Computed values

crystal & space group & case & theory & remark & result \\
\hline
beta-Si$_3$N$_4$ & - & P-P pair (PSi–PSi), total spin moment of 1 μB in the +1 charge state and 0 μB in the 0 charge state, with a metastable structure in the +1 charge state & HISS & it has rearranged away from the named sites; one charge is never the lowest (negative U); from an extrapolated curve; such barriers missed their lab check, and real ones can be far lower & E$_b$,n (classical, CC diagram, q = +1 before capture) 1.16 eV; classical h⁺ capture barrier (CCD curve crossing, q$_{initial}$ = 0) 0.21 eV \\
the reaction cyclo[CCHCHCHCHCH]* → cyclo[CCCHCHCHCH]* + H* on Si/Ti-terminated Ti5Si3(0001) & - & - & rev-vdW-DF2 & this method missed its lab check; the program warned about an electronic state & E$_{TS}$ − E$_{IS}$, with the adsorbed reactant as initial state 0.59 eV \\
one adsorbed Zn atom on an Cu(111) substrate & - & - & transition-state theory on r2SCAN+rVV10 & this method missed its lab check on barriers; only a scale, as the barrier is under 3 kT & surface-diffusion hop rate per path, lowest-barrier direction, 25 °C 1.9e+11 s⁻¹; surface-diffusion hop rate per path, lowest-barrier direction, 100 °C 2.9e+11 s⁻¹; surface-diffusion hop rate per path, lowest-barrier direction, 250 °C 4.7e+11 s⁻¹; surface-diffusion hop rate per path, lowest-barrier direction, 400 °C 6.2e+11 s⁻¹ \\
hydroxylated monoclinic HfO2(001), with 7.6 bridging OH per nm² & - & surface Hf atom (bonded to 6 O, and to O of the adsorbate; 1.1 Å below the adsorbate-free surface's top heavy atom) beside reacted HCOOH (split into CHO2 (on Hf) and H (on O)), coverage 0.95 per nm² & r2SCAN ΔSCF on r2SCAN+rVV10 geometries & its lab check passed, but had no case like this; other products may be lower; less sure for a transition metal in a compound & Hf 4f7/2 core-level shift with respect to the substrate line 0.42 eV; initial-state contribution to the Hf 4f7/2 core-level shift relative to the substrate peak 0.19 eV; Hf 4f7/2 final-state shift vs. the substrate line 0.23 eV \\
alpha-quartz SiO2 & P3221 & Hf on Si's site next to interstitial H, in its lowest form at each charge & r²SCAN & not checked against measurements & E(+1/-1) - E$_{VBM}$ 3.95 eV; dε(+1/-1)/dP, referenced to the VBM 35 meV/GPa; pressure coefficient of E$_C$ − ε(+1/-1) 58 meV/GPa \\
amorphous InGaZnO_x (In/Ga/Zn molar ratio 1/4/1) & - & nearest metal to an H on metal at an O vacancy holding two H (charge +2) & HSE06 ΔSCF on r2SCAN geometries & not checked against measurements; a learned potential made the glass; some sites include a lasting rearrangement of the glass & Ga 2p ΔBE spread (1σ over the 7 selected sites that are Ga) 0.29 eV \\
baddeleyite (ZrO$_2$) & - & F-Ga pair (FO–GaZr), charge +1, spin 1/2, on the O site with 3 Zr at a mean 2.09 Å, about C1 symmetry, nucleus: O with 3 Zr at 2.04 to 2.19 Å, 2.8 Å from the atom with the most spin & DD-PBE0 on HSE06 geometries & a lower, rearranged state exists & Fermi contact hyperfine coupling a$_{iso}$ of ¹⁷O -6.28 MHz; ¹⁷O anisotropic HFCC A$_{aniso}$ (A∥ = A$_{iso}$ + 2A_aniso) -6.18 MHz; ∫(ρ↑ − ρ↓) dV over the atom's Voronoi cell 0.034 electrons \\
amorphous In-Ga-Zn oxide (In:Ga:Zn = 3:1:1) & - & Zn atom (bonded to 3 O; to 4 O without the defect; 2.29 Å from the defect) at an O vacancy holding one H (charge -1; as H on metal; the missing O was bonded to 2 In and 2 Zn; nearest metals Zn at 1.9 Å, In at 2.2 Å, In at 2.3 Å, Zn at 2.3 Å and Zn at 3.0 Å) & HSE06 on r2SCAN geometries & such values missed their lab check; a learned potential made the glass; it may ionize in a larger cell; metals trap two of the electrons, and in HSE06 such forms are almost never as stable as charge +1 & ⁶⁷Zn quadrupole coupling C_Q (eQV_zz/h) 45.0 MHz \\
Ru$_2$Al$_3$ & I4/mmm & vacancy-assisted Cr migration, on the Al sublattice, in a pair with one Al vacancy & r²SCAN & this method missed its lab check; an upper bound & diffusion activation energy at constant vacancy concentration 0.87 eV \\
Pca2₁ ZrO$_2$ with Al on 6.25% and W on 3.12% of the cation sites & - & fully relaxed at zero stress, one Zr$_{29}$Al$_2$WO$_{64}$ special quasirandom structure, uniform switching path that exchanges the polar and spacer layers & r2SCAN+rVV10 & not checked against measurements & polarisation switching barrier 17.8 meV per formula unit; reaction energy of polarization switching, E$_{final}$ − E$_{initial}$, without dopant rearrangement 7.2 meV per formula unit; half the switched polarization along c 40.1 μC/cm2 \\
Sc in place of one Pt atom in the top plane of the Pt(111) surface & - & - & RPBE on rescaled rev-vdW-DF2 geometries & the same calculation in rev-vdW-DF2 missed its lab check on pure metals & ΔE$_{sub}$ (Sc from Sc(s), Pt to Pt(s)) -3.66 eV; segregation energy relative to the equivalent site 4.6 Å below the surface (negative if this site is favored) 0.44 eV \\
tetragonal SrTiO$_3$ & I4/mcm & Os substitutional on Ti (OsTi), spin-polarized, total moment 1 μB at charge state +3 and 2 μB at charge state +2 & HISS & depends on the cell's size; may include a distortion of the host itself; such barriers missed their lab check, and real ones can be far lower & Marcus barrier for electron capture in charge state +3 1.04 eV; activation barrier for capture of a hole at charge +2, Marcus model 0.01 eV \\
amorphous WO3 & - & reaction W-O + HF → W-F + H-O of one molecule with one W-O bond, at one 1.93 Å bond picked as typical, with the attacked W bonded to 6 O, and the leaving O to 2 W at an angle of 109° to the bond & r2SCAN+rVV10 & not checked against measurements; a learned potential made the glass; its cells are open ones, with large voids; the search is unsure in glasses with a metal & energy of the pre-reaction complex relative to the gas-phase molecule and the bare glass -0.47 eV \\
amorphous In-Ga-Zn oxide (In:Ga:Zn = 4:1:1) & - & O atom (bonded to 4 In; 2.76 Å from the defect) at two interstitial H from a split H2 (charge 0; as one H on metal and a hydroxyl; the metals nearest to either H are In at 1.8 Å, In at 2.6 Å, In at 2.6 Å, In at 2.6 Å and In at 2.7 Å) & LAK on r2SCAN geometries & such values missed their lab check; a learned potential made the glass; the sign means little, as η is near 1 & C_Q(¹⁷O) -3.41 MHz \\
non-crystalline GeSe$_2$ & - & one N2 molecule, at one cell's bottleneck, in a ring of 10 Ge and 10 Se atoms, centred 2.47 Å from the nearest atom of the undisturbed glass, closest contact N to Se 2.96 Å & r2SCAN on r2SCAN+rVV10 geometries & not checked against measurements; a learned potential made the glass; the top is approximate, as no saddle converged & E$_a$ for permeation (highest transition state on the easiest route through the glass vs. the free gas) 0.68 eV; overall diffusion barrier along the optimal minimum-energy path (MEP) through the glass, referenced to the lowest-energy site 0.65 eV \\
single layer PbSnTe$_2$ of SnS type (upper: Sn and Te, lower: Pb and Te) & - & polar initial guess, then relaxed & r2SCAN+rVV10 & not checked against measurements & smallest Pb-Te separation for Pb atoms having 5 neighbors 2.98 angstrom; longest Pb–Te contact around Pb in 5-fold coordination 3.31 angstrom; smallest Sn-Te separation for Sn atoms having 5 neighbors 2.92 angstrom; longest Sn–Te contact around Sn in 5-fold coordination 3.41 angstrom \\
SnS-structured monolayer SiS & - & polar distortion turned 90° onto the zigzag axis, polar-phase cell & GGA-PBEsol & not checked against measurements; the gap closes away from the polar form, so it's sensitive to the k-mesh; the gap closes, so it's sensitive to the k-mesh & E − E$_{polar}$ 944.43 meV per 4-atom cell \\
AlN(0001) with 75% of the surface Al atoms terminated by OH and 25% by H$_2$O, after adsorption of 1.0 HF/nm² & - & cell area 1.00 nm² & r2SCAN+rVV10 & a rebuilt layer, which a real surface needn't reach; the polar slab has an unscreened field; the starting surface has a lower form & ⟨q$_{Bader}$⟩ before modification, lifted surface Al bonded to 1 added F 2.52 e; mean Bader charge after the modification, lifted surface Al bonded to 1 F of the added atoms 2.61 e \\
hydroxylated wurtzite ZnO(0001) (5.6 bridging OH nm⁻²) & - & reaction O-InEt2* + H2O → O-InEt(OH)* + C2H6 (co-reactant's ligand exchange; following O-H* + InEt3 → O-InEt2* + C2H6; the grafted In is bonded to one O and one OH of the surface), surface supercell of 1.08 nm² & RPBE//r2SCAN+rVV10 & r2SCAN+rVV10 missed its lab check on barriers; a higher saddle may lie on the way; the barrier may be largely the molecule's release from another site; the polar slab has an unscreened field; the saddle covers only a later part of the step & E$_a$ from the adsorbed state 1.43 eV; apparent barrier referenced to separated reactants 0.64 eV \\
wurtzite GaN alloyed with Mg and Ta at 16.7% and 8.33% of the cation sites, respectively & - & stress-free, single Ga$_{36}$Mg$_8$Ta$_4$N$_{48}$ special quasirandom structure, collective polarization reversal through the hexagonal-BN-like intermediate & r²SCAN & not checked against measurements & polarisation switching barrier 329.5 meV per formula unit; reaction energy of polarization switching, E$_{final}$ − E$_{initial}$, without dopant rearrangement 4.6 meV per formula unit; half the switched polarization along c 128.5 μC/cm2 \\
one Ar atom on free-standing monolayer 1H-MoSe2 with one Se vacancy in the upper face & - & - & r2SCAN+rVV10 & r2SCAN+rVV10 missed its lab check on the few such cases measured; bonds of the sheet break open; new bonds form within the sheet & ΔE (free gas → permeation TS) 8.04 eV; translocation barrier from the upper-side physisorption well 8.19 eV \\
AlSb & F$\bar{4}$3m & (111) coherent twin boundary, rotational twin, periodic images 36 Å apart & HSE06 on r2SCAN geometries & not checked against measurements; a shift away from the gap comes only from the repetition & calculated narrowing of the energy gap E$_g$ 0.006 eV; valence band edge shift with respect to the perfect crystal 0.010 eV; E$_{CBM}$ − E$_{CBM}$(perfect crystal) 0.005 eV \\
gaseous YCl2(NEt2) & - & name: dichloro(diethylamido)yttrium & ωB97M-V without VV10//ωB97X-D3(BJ) & - & permanent electric dipole moment 4.01 D \\
zinc-blende GaAs & F-43m & vanadium (V, which isn't a vacancy) on Ga's site, charge 0, spin 1, about Td symmetry, nucleus: Ga with 4 As at 2.45 to 2.46 Å, 4.02 Å from the atom with the most spin, mean of 12 alike & r2SCAN on HSE06 geometries & the isotropic part lacks core polarization; in a test radical the isotropic part was over 25% off the all-electron value & A$_{iso}$(⁶⁹Ga) 33.1 MHz; b(⁶⁹Ga) (axial hf term, A∥ = a + 2b) 1.06 MHz \\